First-principles data

Hf4TaC5 [R-3m], (10-11) surface, ending in half a plane of C over Hf, C, Hf, C and Ta; r2SCAN meta-GGA; workfunction 3.98 eV
2H-molybdenum disulfide [P6₃/mmc], Ag_Mo; DD-RSH-CAM; zero-phonon line for electron capture in charge state 0 0.88 eV; Franck-Condon shift dFC for capture of an electron by a center of charge 0 0.04 eV; emission peak energy for radiative electron capture in charge state 0 0.85 eV; full width at half maximum of the emission band at 300 K for electron capture at charge 0 0.11 eV
Cu₂ZnSiTeS₃ [Cm], Mg_Cu; r2SCAN with HSE06 band edges (remark: further charges may be stable); E(1-/1+) - E_VBM 1.70 eV; E_CBM - E(1-/1+) 0.14 eV
4H-silicon carbide, nearest-neighbor Be_Si–As_Si pair; HSE06 hybrid DFT; total magnetic moment in charge state 0 1 μB; total magnetic moment in charge state -1 0 μB
Zr3O [R-3c], (10-10) surface, ending in Zr3O over Zr3O; r2SCAN meta-GGA; Δz of surface O (positive away from the slab center) -0.09 angstrom
Ba₂(NO₃)(OH)₃ (202̄1) surface [P6̄2m], terminated by half a plane of OH over O; r2SCAN meta-GGA; computed electronic band gap of the surface 3.05 eV
zinc-blende Si₀.₅Ge₀.₅ [F4̄3m], nearest-neighbor B_Ge–As_Si pair, ordered alloy phase; HSE06 hybrid DFT (remark: shallow levels aren't counted); sole stable charge state q 0 e
CuMgInTe₃ [Cm], Mg_Cu, at the allowed chemical potentials that minimize its formation energy; r2SCAN+rVV10 with HSE06 band edges; formation energy with the Fermi level at midgap 0.29 eV
zirconium tungsten phosphate (Zr₂WO₄(PO₄)₂) [Pbcn], V_W; r2SCAN with HSE06 band edges; E(4-/3-) - E_VBM 4.24 eV; E_CBM - E(4-/3-) 1.04 eV
CoInCl₆ [C2]; r2SCAN+U+rVV10; NN Co–Cl separation 2.26 angstrom; NN In–Cl separation 2.51 angstrom
B1 thulium antimonide (111) surface, terminated by half a plane of Tm over Sb; r2SCAN+rVV10; surface energy 1.68 J m-2
corundum-type Mg4Ta2O9 [P-3c1], Al on Mg's site, site 4d at 1/3 2/3 0.31; HSE06 hybrid DFT (remark: further charges may be stable); emission linewidth at 300 K for hole capture by the 0 charge state 0.76 eV